Simulation summary

With PBEsol, we obtain for cubic antiperovskite Ca3NSb (at 4.5 gigapascals) (remark: without LO-TO splitting) a highest zone-center phonon of 360 cm⁻¹.
Calculations on ordered Cd0.75Zn0.25Te (No. 115) with PET-OMAD-S (machine-learned potential) (remark: without LO-TO splitting) yield a highest zone-center phonon of 178 cm⁻¹.
With PET-MAD-S 1.6 (machine-learned potential), we obtain for Pb4P2IBr (P2/m) (remark: without LO-TO splitting) a highest zone-center phonon of 223 cm⁻¹.
Calculations on Be2CdSSe2 (Cmc21) (on the lattice of Be2ZnSSe2) with r2SCAN (remark: without LO-TO splitting) yield a highest zone-center phonon of 589 cm⁻¹.
Calculations on AsPO2F6 (P-1) with HSE06+D3(BJ) (remark: without LO-TO splitting) yield a highest zone-center phonon of 1231 cm⁻¹.
Calculations on BaAgZnGa2 (No. 119) with PBEsol (remark: without LO-TO splitting) yield a highest zone-center phonon of 172 cm⁻¹.
With MACE-MPA-0 (machine-learned potential), we obtain for η-AuSn4 (No. 68) (uniaxial [001] strain of -0.8%) (remark: without LO-TO splitting) a highest zone-center phonon of 122 cm⁻¹.
Calculations on CsNaCdSe2 (No. 119) with PBEsol (remark: without LO-TO splitting) yield a highest zone-center phonon of 242 cm⁻¹.